First-principles data

Within HISS+SOC, Ca2AuAg (space group P4/mmm, #123) is found to have a lowest optical-branch frequency at the BZ center (negative for an imaginary mode) of 29.52 cm-1.
InGa2AlAs4 (space group R3m, #160) was studied in r2SCAN, where its lowest optical-branch frequency at the BZ center (negative for an imaginary mode) equals 43.98 cm-1.
Within PET-OMAD-S (machine-learned potential), Cu7Si (space group Fm-3m, #225) (under uniaxial strain of +0.5% in the [110] direction) is found to have a lowest optical-branch frequency at the BZ center (negative for an imaginary mode) of 87.94 cm-1.
Within r2SCAN, Na3Li3TePo2 (space group Imm2) (+0.75% uniaxial strain along [001]) is found to have a lowest optical-branch frequency at the BZ center (negative for an imaginary mode) of 43.64 cm-1, a mean clamped-ion dielectric constant of 4.605 and a polarization-averaged long-wavelength refractive index of 2.146.
Within rVV10, C2N2 (dicyanogen) (space group Pbca, #61) (under 4 GPa pressure) is found to have a lowest optical-branch frequency at the BZ center (negative for an imaginary mode) of 68.20 cm-1.
Cs2KAt3 (space group P-3m1, #164) was studied in LDA, where its lowest optical-branch frequency at the BZ center (negative for an imaginary mode) equals 34.29 cm-1.
K4Cu4SeS3 (space group Imm2, #44) ((010) biaxial strain, ε = +1.2%) was studied in PBEsol, where its lowest optical-branch frequency at the BZ center (negative for an imaginary mode) equals 57.95 cm-1.
Fr2ZnF5 (space group P4/mmm) was studied in r2SCAN, where its lowest optical-branch frequency at the BZ center (negative for an imaginary mode) equals 44.33 cm-1.